Formula & Case & Theory & Energy of the doublet relative to the quartet [kJ/mol] \\
\hline
gaseous Co(SiHCl2)(tmeda)Cl & tmeda: tetramethylethylenediamine & PW6B95-D3(BJ)//ωB97X-D3(BJ) & 33.4 \\
gaseous Co(OSi(OH)3)Cp & - & r²SCAN-D4//ωB97X-D3(BJ) & 3.5 \\